hexagonal CaAlAsO in P63mc, hexagonal | DFT-PBEsol | bulk modulus 72 GPa
tetragonal Hf2MoIn in P4/mmm, tetragonal | WC | bulk modulus 134 GPa
tetragonal TiIrPt2 in P4/mmm, tetragonal | DFT-PBEsol | bulk modulus 289 GPa
cubic Mn6Zn2CN in Fm-3m, cubic | MACE-MPA-0 (machine-learned potential) | bulk modulus 135 GPa
tetragonal Ta3Cr2 in I4/mmm, tetragonal | DFT-PBEsol | bulk modulus 228 GPa
tetragonal V3Ta2TiC6 in P4mm, tetragonal | DFT-PBEsol | bulk modulus 315 GPa
tetragonal Lu3AgGa2 in P4/mmm, tetragonal | PET-OMat-S (machine-learned potential) (remark: doubtful: it relaxed to a cell whose proportions differ from the given one's by over 8%) | bulk modulus 68 GPa
Ti2NbAl3 in P-6m2 | DFT-PBEsol | bulk modulus 122 GPa
trigonal ScGe2InSe5 in P3m1, trigonal | rVV10 | bulk modulus 36 GPa
orthorhombic Sc2Cu2Zn in Immm, orthorhombic | MACE-MPA-0 (machine-learned potential) | bulk modulus 83 GPa
tetragonal NbRu2Cu in P4/mmm, tetragonal | DFT-HSE06 | bulk modulus 258 GPa
orthorhombic LaInGaSn in Pmmm, orthorhombic | PET-OMAD-S (machine-learned potential) | bulk modulus 62 GPa
tetragonal YAgIn5 in P4/mmm, tetragonal | PET-OMAD-S (machine-learned potential) | bulk modulus 58 GPa
hexagonal HfPdGe in P-6m2, hexagonal | PET-OMat-S (machine-learned potential) | bulk modulus 141 GPa
trigonal TaMoCN in P-3m1, trigonal | PET-MAD-S 1.6 (machine-learned potential) | bulk modulus 272 GPa
Ni4AgSb in C2/m | MACE-MPA-0 (machine-learned potential) | bulk modulus 145 GPa
MnPt4 in I4/m | DFT-HSE06 (remark: not the ground state) | bulk modulus 221 GPa
tetragonal ordered In0.25Ga0.25Al0.5P in P-4m2, tetragonal | DFT-r2SCAN | bulk modulus 85 GPa
tetragonal NbNiSi in P4/nmm, tetragonal | DFT-PBEsol | bulk modulus 219 GPa
monoclinic LaY5Cl6 in Cm, monoclinic | rVV10 | bulk modulus 28 GPa
rhombohedral Sc2Rh3In2 in R-3m, rhombohedral | DFT-PBEsol | bulk modulus 129 GPa
RuAl2 in Pnma | DFT-PBEsol | bulk modulus 174 GPa
tetragonal Cs2TeCl4Br2 in I4/mmm, tetragonal | PET-OMat-S (machine-learned potential) | bulk modulus 8 GPa
InGaAlSb3 in Cm | MACE-MPA-0 (machine-learned potential) | bulk modulus 47 GPa